Calculated properties

OSG (SiCOH) with a Si-CH2-Si to Si-O-Si ratio of 1:3 (Si32C16O48H32 cell), reaction Si-C + H2S → Si-SH + H-C of one molecule with one Si-C bond, lowest found in a search over such bonds
functional: r2SCAN on r2SCAN+rVV10 geometries
remark: the same calculation in r2SCAN+rVV10 missed its lab check on reaction energies; the glass is a bond-switching model
energy of the product minus that of the free molecule plus the empty glass: -0.35 eV

luzonite-type Ga3AlAs4, magnesium at an interstitial site, an ordered alloy, with the pure elements as reservoirs
functional: r2SCAN with HSE06 band edges
remark: a lower state may be missing; not checked against measurements
formation energy for E_F in the middle of the band gap: 1.28 eV
defect charge state q (E_F at midgap): 2 e

single Pt adatom on the Ag(110) surface
functional: transition-state theory on PBEsol with r2SCAN+rVV10's prefactor
remark: the same calculation in r2SCAN+rVV10 missed its lab check on barriers; the adatom is metastable, as it's lower once it enters or rearranges the surface
hopping rate per path in the second easiest direction at 25 °C: 1.5e-22 s⁻¹
hopping rate per path in the second easiest direction at 100 °C: 1e-15 s⁻¹
hopping rate per path in the second easiest direction at 250 °C: 6.9e-08 s⁻¹
hopping rate per path in the second easiest direction at 400 °C: 0.0015 s⁻¹

amorphous In-Ga-Zn oxide (In:Ga:Zn = 3:1:1), Zn atom (bonded to 5 O; 2.32 Å from the defect) at an O vacancy holding one H (charge +1; as H on metal; the missing O was bonded to 2 In, 1 Ga and 1 Zn; nearest metals Ga at 1.8 Å, Zn at 2.3 Å, In at 2.6 Å, In at 2.9 Å and In at 3.1 Å)
functional: HSE06 on r2SCAN geometries
remark: such values missed their lab check; a learned potential made the glass
C_Q (e²qQ/h) of ⁶⁷Zn: 17.2 MHz

Mo(110)-(2×1) with 0.5 ML of O in threefold hollow sites, surface Mo atom (bonded to O and 10 Mo, and to O of the adsorbate; 1.0 Å below the adsorbate-free surface's top heavy atom) beside reacted Hf(OtBu)4 (split into C12H27HfO3 (on O) and C4H9O (on Mo)), coverage 0.55 per nm²
functional: PBEsol ΔSCF on r2SCAN+rVV10 geometries
remark: its lab check passed, but had no case like this; other products may be lower
E_B(Mo 3d5/2) (E_F = 0, calibrated to one experimental line): 228.22 eV
Mo 3d5/2 relative binding energy (substrate line set to zero): 0.33 eV

substitutional carbon (C_O) with additional hydrogen near the a-Al2O3/a-InGaZn4O7 heterointerface, 6.6 Å into the amorphous InGaZn4O7 from interface 1
functional: r2SCAN
remark: one site in one model; a nearby site is lower; a lower state of another sort isn't counted; includes a wider rearrangement of the stack; an unsure charge correction; the passivant doesn't stay bonded at the defect; its depth differs with its charge; not checked against measurements
binding energy with respect to atomic H (positive = exothermic binding) at E_F = E_V of amorphous InGaZn4O7: 4.13 eV
binding energy with respect to atomic H (positive = exothermic binding) at E_F = E_V + E_g/2 of amorphous InGaZn4O7: 3.47 eV

amorphous InGaZnO4 of low density (4.75 g/cm³), Ga atom (bonded to 4 O; 1.68 Å from the defect) at an O vacancy (charge +2; the missing O was bonded to 2 Ga and 2 Zn; nearest metals Ga at 1.7 Å, Zn at 2.1 Å, Ga at 2.5 Å, Zn at 2.7 Å and Ga at 3.1 Å)
functional: r2SCAN
remark: such values missed their lab check; a learned potential made the glass; includes a lasting rearrangement of the glass
⁷¹Ga NMR quadrupolar coupling parameter C_Q: 15.9 MHz
quadrupole asymmetry parameter η: 0.71

a 2-atom Nb cluster on bare TaC(100), lowest form found, unreacted with the surface
functional: RPBE
remark: the same calculation in r2SCAN+rVV10 missed its lab check
per-atom dissociation energy of the supported cluster into isolated adatoms: 0.99 eV
adatom detachment energy (one atom, final state an isolated adatom): 1.99 eV
E_f/atom, referenced to the bulk metal: 1.43 eV
E_b/n relative to isolated gas-phase atoms (positive = bound): 4.96 eV